Computed values

formula	space group	functional	ΔE relative to the P3 configuration [meV per atom]
GeSi3O8	P312, No. 149	GGA-PBEsol	0.071